Compound, System, Theory, Remark, Net Rh growth per cycle (300 °C) [atoms/nm²], Net Rh growth per cycle (400 °C) [atoms/nm²]
"thermal ALD of Rh on Rh(111) from Rh(EtCp)(chd), then N2O", "doses: 10 Pa for 2 s then 100 Pa for 10 s, with 5 s purges, chd: 1,3-cyclohexadiene", a mean-field microkinetic model on rev-vdW-DF2 (worse than guessing on published processes), "this model missed its lab check; the model has no sink for the precursor's carbon, so any that stays limits growth; self-limited growth", 2.2, 2.0